crystal, space group, system, method, remark, DOS within ~0.4 eV of EF [states/eV per atom]
monoclinic IrPtGeSi, Pm, -, r²SCAN+rVV10, -, 0.169
tetragonal K2AgBiSb2, P-4m2, "Pb_Bi defect, substitution level 1/4", PBEsol, doubtful, 0.247
SrPtAs, P63/mmc, "(11-20) surface, 4.3 Å film", PBE, -, 0.598
rhombohedral Ca2Si3C, R32, -, r2SCAN, -, 0.247